Computed values

monoclinic Tl₂In₁₀Sn₃Te₁₉ (C2)
functional: r²SCAN+rVV10
V/N: 36.0 A^3/atom

trigonal Ta₉RhSb₂ (P3̄c1)
functional: r²SCAN+rVV10
G: 99 GPa
Young's modulus (Y): 258 GPa

orthorhombic CaRhIn₂ (Cmcm)
functional: r2SCAN
G: 24 GPa
Young's modulus (Y): 66 GPa

Na3TaNb2O6 (P-6m2), temperature: 300
functional: r2SCAN
c-axis κ_lat at room temperature from first-principles Boltzmann transport (r²SCAN): 3.99 W/(m K)

monoclinic NaInSb₂ (P2₁)
functional: Boltzmann equation in r²SCAN+rVV10
remark: relaxed again to a c axis 11% longer than its try's
ratio of coherence conductivity κ_c to total lattice thermal conductivity κ_L at room temperature (BTE with the r2SCAN functional): 17.15 %
ratio of κ_L in the most conductive direction to that in the least conductive at room temperature (Boltzmann transport, r²SCAN): 2.42
lowest directional κ_L at room temperature (r2SCAN, phonon BTE): 0.28 W/(m K)
mean phonon Γ/ω at room temperature (r2SCAN BTE): 7.59 %
average lattice thermal conductivity at room temperature from the Boltzmann transport equation with r2SCAN: 0.52 W/(m K)

rhombohedral Li₃Ag₃PbBr₈ (R3m)
functional: r²SCAN+rVV10
heat of formation: -1.04 eV per atom

orthorhombic CaCuO₃ (Pnma), (010) face
functional: r2SCAN
surface energy per unit area: 0.89 J/m^2

Y2O2S (Immm)
functional: Boltzmann equation in the hybrid HSE06
coherence (tunnelling) conductivity normalised to total κ_L at room temperature (HSE06 + BTE): 1.37 %
max/min LTC anisotropy at room temperature (DFT-HSE06 + BTE): 2.45
κ_L along the lowest-κ direction at room temperature (HSE06, BTE): 5.88 W/(m K)
average phonon broadening relative to mode frequency at room temperature from the BTE with the HSE06 hybrid functional: 1.82 %
κ_l,avg (HSE06, T = 300 K): 10.9 W/(m K)

cubic hafnium monosulfide (HfS) (Fm3̄m)
functional: r2SCAN
calculated E_g: 0.00 eV

monoclinic Nb₃V₃O₈ (P2₁)
functional: r²SCAN+U
heat of formation: -2.47 eV per atom

orthorhombic lithium superoxide (LiO₂) (Cccm)
functional: r2SCAN
net spin moment: 0.00 Bohr magnetons per atom

KLiSn2Te3 (P4/nmm)
functional: r²SCANh
heat of formation: -0.66 eV per atom